DFT results

Calculations on Rh-site Ta in RhNb (P4/mmm) (substitution level 1/16) with HSEsol yield a density of states within about 0.4 eV of the Fermi level of 0.551 states/eV per atom.

With r2SCAN+D4, we obtain for ordered Cd$_{0.5}$Hg$_{0.5}$S$_{0.25}$Te$_{0.75}$ (Cm) a formation energy of -0.37 eV per atom.

Calculations on Bi$_2$PtNi(11$\bar{2}$0) (P$\bar{3}$m1) (t$_{film}$ = 8.5 Å) with HSE yield a theoretical band gap of 0.00 eV.

With PET-OMat-S (machine-learned potential), we obtain for Zr$_2$Hf$_5$N$_2$(0 1 0) (C2/m) (t$_{film}$ = 6.6 Å) a surface energy of 1.49 J/m².

With HSE, we obtain for MnNiSn (F-43m) a theoretical band gap of 0.00 eV.

With r²SCAN, we obtain for RhNb$_2$(1 0 0) (I4/mcm) (t$_{film}$ = 9.3 Å) a surface energy of 2.50 J/m².

With HSE12, we obtain for the (010) surface of In2AlAs2Sb (Cm) (8.6 Å film) an electron affinity of 3.58 eV.

With Stillinger-Weber (force field), we obtain for ordered Cd$_{0.25}$Zn$_{0.75}$Se$_{0.125}$S$_{0.125}$Te$_{0.75}$ (Cm) a transverse speed of sound in a polycrystal of 2.062 km/s and an elastic Debye temperature of 226.6 K.

With r²SCAN, we obtain for AuYbSb (P6$_3$mc) (remark: doubtful) a formation energy of -0.91 eV per atom.

Calculations on Zn$_2$CdSTe$_2$ (C222) with GGA-PBEsol yield a density of states within about 0.4 eV of the Fermi level of 0.044 states/eV per atom.

With HSE, we obtain for the (11-20) surface of CaSn2 (R-3m) (11.1 Å film) a work function of 3.94 eV.

Calculations on ZnNi$_2$Sc$_2$(0 1 0) (Immm) (t$_{film}$ = 10.2 Å) with GGA-PBEsol yield a density of states within about 0.2 eV of the Fermi level of 0.845 states/eV per atom.

Calculations on C$_{16}$N$_8$H$_{48}$BrCl$_3$ (P1) with GGA-PBEsol (remark: doubtful: the cell isn't fully relaxed) yield a formation energy of -0.32 eV per atom.

With r2SCAN+rVV10, we obtain for O substituting for P (site 3 of 4) in In5Ga2P4As3 (Cm) (1 in 12) (remark: doubtful: the moment doesn't fit the electron count, so bands are partly filled on this k-mesh) a theoretical gap between filled and empty levels of 0.000 eV.

With PBEsol+DMFT, we obtain for MnPd6In (P4/mmm) a largest lasting moment of a d shell in the paramagnet of 4.111 μB and a largest instantaneous moment of a d shell of 4.194 μB.

With PET-OMat-S (machine-learned potential), we obtain for Zr2Si2TeS (P4mm) an elastic constant C44 of 39.69 GPa, a Poisson's ratio (Hill average) of 0.220, a longitudinal speed of sound in a polycrystal of 5.068 km/s, a transverse speed of sound in a polycrystal of 3.038 km/s and an elastic Debye temperature of 368.9 K.

With HSE, we obtain for As substituting for Cd in Ag2CdSiS4 (Pmn21) (1 in 4) (remark: doubtful: it includes the strain energy of another functional's geometry) a substitution energy of 2.80 eV.

With optB86b-vdW, we obtain for Fe$_3$As(10$\bar{1}$0) (P6$_3$/mmc) (t$_{film}$ = 13.0 Å) a work function of 4.71 eV.

With GGA-PBEsol, we obtain for Al-site Cd (next to 4 As) in Al$_3$BP$_2$As$_2$ (Pmm2) (substitution level 1/12) a theoretical widest gap near the Fermi level of 0.380 eV and a theoretical gap between filled and empty levels of 0.000 eV.

Calculations on Ta$_2$Nb$_3$V$_2$C$_7$ (R3m) with r²SCAN yield a lattice constant a of 3.115 Å and a lattice constant c of 52.85 Å.

With r2SCAN+rVV10+SOC, we obtain for the (110) surface of W2IrPt (P4/mmm) (5.8 Å film) a work function of 4.83 eV.

With HSE, we obtain for a neutral missing Sb atom (3-fold site) in a sheet of Sb$_2$AsS$_2$ (30-atom simulation cell) (remark: doubtful) a work function of 4.53 eV.

With GGA-PBEsol, we obtain for a neutral missing Mg atom (site 1 of 3) in ordered Mg$_{0.375}$Cd$_{0.625}$Te (Pm) (32-atom supercell, referenced to the pure elements) (remark: doubtful) a formation energy of 3.66 eV.

With r2SCAN+D3(BJ)-ATM, we obtain for the (100) surface of CdZn4S2Se3 (Imm2) (5.9 Å film) an ionization energy of 5.95 eV.

With HSE, we obtain for As substituting for P (site 3 of 3) in SrPt4P6 (C2/c) (1 in 24) (remark: doubtful: it includes the strain energy of another functional's geometry) a substitution energy of 0.33 eV.

With r2SCAN+SOC, we obtain for Pd-site Al in InPd (Pm$\bar{3}$m) (substitution level 1/16) a density of states within about 0.4 eV of the Fermi level of 0.310 states/eV per atom.

Calculations on Mg7Sc7P2Se12 (R3) (close pair) with r²SCAN (remark: doubtful: the reference from which the result counts may be unsound) yield an interaction energy of the pair (negative for attraction) of -0.011 eV.

With r²SCAN, we obtain for Al$_2$AuSc$_3$ (P4/mmm) a volume of 19.3 Å³ per atom.

Calculations on Ga-site Pb in ordered In$_{0.5}$Ga$_{0.5}$S$_{0.5}$Se$_{0.5}$ (C2/m) (substitution level 1/6) with rVV10 (remark: doubtful: the moment doesn't fit the electron count, so bands are partly filled on this k-mesh) yield a theoretical widest gap near the Fermi level of 0.309 eV and a theoretical gap between filled and empty levels of 0.000 eV.

With PET-OMAD-S (machine-learned potential), we obtain for ZnCaPH(11$\bar{2}$0) (P6$_3$mc) (t$_{film}$ = 6.0 Å) a surface energy of 0.82 J/m².

Calculations on W2SnTe4Se2 (P1) with rev-vdW-DF2 yield a density of states within about 0.4 eV of the Fermi level of 0.461 states/eV per atom.

With r²SCAN, we obtain for MoZrO$_4$(1 1 0) (I4$_1$/amd) (t$_{film}$ = 8.8 Å) an electron affinity of 2.95 eV.